DFT results

r2SCAN meta-GGA predicts that rhombohedral ZnGaAsS (space group No. 160) (+0.75% biaxial strain parallel to (0001)) has a strain energy per atom of 1.095 meV per atom and an average of the two in-plane principal stresses (tension taken as positive) of 1.226 GPa. DFT (PBEsol) predicts that RbLiZnO2 (space group P3m1) has a calculated band gap Eg of 1.73 eV. DFT (PBEsol) gives Sb2Te5 (space group Fdd2) (on the lattice of As2Te5) (remark: without LO-TO splitting) a highest-frequency Γ mode without LO–TO splitting of 183 cm⁻¹. In experiments on AuCu3 (Pm-3m), the resistivity is 4.6 μΩ cm (ordered, slow cooled from 400 C, before irradiation). r2SCAN meta-GGA gives AuCu3 (space group P63/mmc) an electron-phonon resistivity at 300 K of 3.7 μΩ-cm. r2SCAN meta-GGA gives monoclinic In3GaTeS3 (space group No. 6) (+1% biaxial strain parallel to (001)) a largest Ga–ligand distance in the first coordination shell of 2.701 angstrom and a strain perpendicular to the (001) plane of -0.332 %. r2SCAN meta-GGA predicts that monoclinic Ag2Sc2S3Se (space group No. 5) has a density ρ of 3.994 g cm⁻³, an average nearest-neighbor distance ⟨dNN⟩ of 2.489 angstrom, a unit cell dimension a of 13.07 angstrom, a cell length b of 5.862 angstrom, a c-axis length of 5.821 angstrom and a lattice parameter β (conventional cell) of 116.3 °. DFT (PBEsol) gives tetragonal Ti4Ru3Al (space group No. 123) (remark: without LO-TO splitting) a highest-frequency Γ mode without LO–TO splitting of 343 cm⁻¹. r2SCAN meta-GGA predicts that monoclinic BaCa4O5 (space group No. 12) (remark: doubtful) has a CBM effective mass of 0.57 m₀.